GaN(110) (F-43m) grown on SrMg2As2(10-11) (P-3m1)
functional: r2SCAN+rVV10 with HSE06 band edges
valence offset (film less substrate): -1.16 eV
conduction offset (film less substrate): -0.0112 eV